Calculated properties

r²SCAN predicts that carbon replacing oxygen (C_O) in ordered Hf0.5Zr0.5O2 in Pc, monoclinic (on the O site with 2 Hf + 2 Zr neighbours at a mean 2.19 Å, net spin 0 μB at charge +2 and 1 μB at charge +1, in a metastable form at charge +2) (remark: one charge is never the lowest (negative U); such values missed their lab check) has a full width at half maximum of the emission band at 0 K for electron capture at charge +2 of 0.54 eV.
LC-ωPBE-D3(BJ)/SMD//B3LYP-D4 predicts that H3PO4-mediated Ga–P bond scission in the GaP model cluster Ga(OH)2(H2O)-PH2 in water (4 further explicit waters, etchant at 1 mol/L, a path on which the metal first binds the new group) (remark: this method missed its lab check; in ωB97M-V/SMD it lies below a neighboring minimum, so is no barrier from that side; includes the metal's uptake of water; the metal may hold too few waters) has a free energy of the third transition state (Ga-P bond breaking) with respect to the isolated reactants at 25 °C of -24.5 kJ mol⁻¹.
PBEsol ΔSCF on r2SCAN+rVV10 geometries predicts that a Cl atom (bonded to Si of the surface) of reacted ZrCl4 (split into Cl3Zr (on Si) and Cl (on Si)) on bare 2×2 adatom–rest-atom reconstructed (111) face of Si (coverage 0.65 per nm²) (remark: its lab check passed, but had no case like this; the real surface's full reconstruction is left out; other products may be lower) has a Cl 2p3/2 BE (vs. E_vac of the adsorbate-free surface, one-point calibration to experiment) of 203.87 eV.
CCSD(T)//ωB97X-D3(BJ) gives the gas-phase proton-transfer reaction SnClI + HI → SnI2 + HCl a ΔrH(298 K) of -18.2 kJ mol⁻¹.
harmonic transition-state theory on optB88-vdW//rev-vdW-DF2 predicts that CHCHCHCHCHCH(a) → CHCHCHCCHCH(a) + H(a) on the Rh(100) facet (remark: the same calculation in rev-vdW-DF2 missed its lab check on barriers) has a base-10 logarithm of the forward reaction rate constant in s⁻¹ at 200 °C of 7.8, a base-10 logarithm of the forward reaction rate constant in s⁻¹ at 300 °C of 8.8, a base-10 logarithm of the forward reaction rate constant in s⁻¹ at 400 °C of 9.5 and a log10 of the reverse rate coefficient in s⁻¹ per surface site at 300 °C, for unit coverages of the reacting species of 7.5.
r²SCAN predicts that an O atom (bonded to 2 In and 1 Ga; 3.03 Å from the defect) at an O vacancy (charge 0; the missing O was bonded to 3 In; nearest metals In at 1.6 Å, In at 2.2 Å, In at 2.6 Å, In at 2.8 Å and Ga at 3.0 Å) in In-Ga-O in the amorphous phase (In:Ga at. ratio 3:1) (remark: such values missed their lab check; a learned potential made the glass) has a ¹⁷O QCC (C_Q) of 4.72 MHz and an EFG asymmetry parameter η of 0.40.
PBEsol on r2SCAN geometries predicts that a Mn-for-C substitution in Mo2C in #60 (chemical potentials bounded by the elemental phases or spontaneous vacancy formation, competing compounds not considered) (remark: not checked against measurements) has a solution energy of Mn under Mo-rich conditions, relative to bulk Mn of 3.84 eV and a solution energy of Mn under C-rich conditions, relative to bulk Mn of 4.45 eV.
HSE06 ΔSCF on r2SCAN geometries predicts that the metal atom (of those within 4 Å) whose 1s level changes most at interstitial H (charge +1) in amorphous mixed oxide of indium, gallium and zinc in the atomic proportions 1:1:4 (remark: not checked against measurements; a learned potential made the glass; some sites include a lasting rearrangement of the glass) has a Ga 2p binding energy shift scatter (1σ, 4 sites where the selected atom is Ga) of 0.23 eV and a Zn 2p binding energy shift scatter (1σ, 14 sites where the selected atom is Zn) of 0.40 eV.
r2SCAN+rVV10 predicts that a neutral N atom on Si's site in otherwise bare Si(001)-2×1 surface with a full top layer of As atoms (2.36 nm² cell) (remark: includes a rearrangement of the surface) has a mean N–host bond distance with N in the 2nd atomic layer of 1.86 angstrom, a mean nearest-neighbour N–host distance in the third atomic layer, below a dimer row of 1.96 angstrom, an average N–host bond length, fourth atomic layer, between dimer rows of 1.84 angstrom, a d̄(N–host), fourth layer, under-row site of 1.98 angstrom and an average bond length between a N atom in the sixth atomic layer and its host neighbors of 1.84 angstrom.
r2SCAN+rVV10 predicts that the etch step (*Ge)2(*GeH)Ge(OH) + HF(g) + HF(g) → (*Ge)(*GeH)GeF(OH) + *GeH + HF(g) (HF breaking the Ge-Ge back bond, with a second HF as the proton's relay) on (OH + H)/Ge(100)-(2×1) (one pair on each dimer, every OH on the same side of the row) (at the Ge that starts bonded to O at 1.80, Ge at 2.44, Ge at 2.45 and Ge at 2.52 Å, whose 2.44 Å bond breaks, 1.28 nm² cell) has a zero-point contribution to the pre-reaction co-adsorption energy of the two molecules of 0.18 eV and a ZPE contribution to the overall reaction energy (reactants and products both separated) of 0.02 eV.
GGA-PBEsol predicts that BaZrO3 (perovskite, 8 f.u. cell, 1 Sc in place of Zr, 1 F in place of O) (lowest arrangement found, stress-free, space group Pm) (remark: not checked against measurements; its symmetry isn't settled) has a frequency of the lowest optical mode at Γ in the 40-atom cell without LO-TO splitting of 22 cm^-1 and a highest optic-mode wavenumber at the Brillouin-zone centre (cell of 40 atoms, LO–TO splitting omitted) of 785 cm^-1.
r2SCAN+rVV10 gives a C atom (bonded to 3 H and Al; one of 2 alike) of intact adsorbed AlMe2Cl on amorphous SiO2 with a surface fluorine density of 4.1 nm⁻² (coverage 0.69 per nm²) (remark: one small patch, and a learned potential made the glass; the surface is metastable, as it has a lower form; at best metastable, as a reacted form is lower) an internuclear distance of the carbon-hydrogen bond of 1.09 angstrom, an internuclear distance of the carbon-aluminum bond of 1.94 angstrom and a z coordinate relative to the highest non-hydrogen atom of the slab without adsorbate of 1.9 angstrom.